Simulation summary

Task: estimate the RPBE on rescaled rev-vdW-DF2 geometries result for interstitial Cl in the subsurface region of the N-terminated ε-TaN (10-11) surface (energetically most favourable site 2.15–4.3 Å into the slab, at 1.2 Cl atoms per square nanometre) (remark: the same calculation in rev-vdW-DF2 missed its lab check on pure metals; metastable, as a structure with a displaced host atom lies lower).
Answer: ΔE_abs(Cl) vs. HCl(g) − ½ H2(g) (< 0 exothermic) 7.80 eV and energy relative to the adsorbed state Cl* 9.83 eV

Task: estimate the DLPNO-CCSD(T)/CBS//B3LYP-D4 plus ωB97M-V/SMD solvation with no outer waters result for Ag(C3H4N2)(H2O)3+ + C3H4N2 = Ag(C3H4N2)2+ + 3 H2O (in water) (ligand, in any protonation state: pyrazole) (remark: the same calculation in ωB97M-V/SMD missed its lab check; the method's mean absolute error on like measurements is 9.5 log units).
Answer: log K for binding at 25 °C 8.0

Task: estimate the r2SCAN+rVV10 result for an MFM capacitor at V = 0 (film: Pca21 HfO2 (111), both electrodes: Ru (0001)) (6 cation planes thick, hcp Ru strained to fit the film, abrupt single-domain model, polarization counted from cubic fluorite, with 1 O added for each outermost cation at its top interface, polarized toward the top interface, at the interface that the polarization points toward) (remark: not checked against measurements).
Answer: interfacial separation (outermost film cations to first electrode plane) 3.47 Å, buckling of the interfacial electrode plane 0.19 Å, electrode Bader charge (half nearest the interface) 6.70 e/nm², mean O Bader charge (outermost O sites of the film) -1.13 e and Δz_max of the film's O beyond its outermost cations 2.21 Å

Q: What does r2SCAN give for Au(Ta) in TaTiN2 (I4_1/amd) (atomically ordered alloy)?
A: The Bader charge on Au is 0.28 e, the atomic magnetic moment of gold is 0 Bohr magnetons, the defect relaxation volume is 8.0 Å³ and the shortest Au-N interatomic distance is 2.09 Å.

Q: What does PBEsol on HSE06 geometries give for Mg(Si) in 3C-SiC (3C polytype, charge +1, spin 3/2, about Td symmetry, nucleus: C with 4 Si at 1.88 to 1.89 Å, 5.97 Å from the atom with the most spin, mean of 12 alike)?
A: The isotropic HFCC for ¹³C is 0.40 MHz, the dipolar ¹³C hyperfine coupling constant T (A∥ = a_iso + 2T) is 0.54 MHz and the ∫(ρ↑ − ρ↓) dV over the atom's Voronoi cell is 0.015 electrons.

Task: estimate the HSE06 result for the N(O)-Vac(O) associate in bixbyite In2O3 (Ia-3) (total spin moment of 1 μB in the +2 charge state and 0 μB in the +1 charge state, with a metastable structure in the +1 charge state) (remark: one charge is never the lowest (negative U)).
Answer: (2+/1+) level relative to the valence band maximum 1.22 eV and (2+/1+) level's depth below the conduction band minimum 1.39 eV

Q: What does PBEsol on HSE06 geometries give for the Ag(Zn)-Vac(Zn) associate in wurtzite ZnO (charge -2, spin 1/2, about Cs symmetry, nucleus: O with 3 Zn at 1.93 to 1.94 Å and 1 Ag at 2.39 Å, 2.39 Å from the atom with the most spin, mean of 2 alike)?
A: The isotropic ¹⁷O HFCC is -30.0 MHz, the anisotropic ¹⁷O hyperfine coupling constant b (A∥ = a + 2b) is -12.0 MHz, the e²qQ/h for ¹⁷O is 1.15 MHz and the ∫(ρ↑ − ρ↓) dV over the atom's Voronoi cell is 0.077 electrons.

Q: What does r2SCAN with half a core hole give for an O atom (neighbours Ga at 1.80 Å (which has 4 O), Zn at 1.92 Å (4 O), Ga at 1.93 Å (5 O)) in amorphous oxide of Ga and Zn in the atomic ratio 5:1 (quenched structure 6, no defects, broadening of 1 eV, energy axis shifted so the ZnO peak matches experiment) (remark: not checked against measurements; a learned potential made the glass)?
A: The O K-edge XANES peak height (absolute cross section, peak 1 of 2) is 1.23 Mb and the peak absorption cross section at the oxygen K edge (2nd peak out of 2) is 0.69 Mb.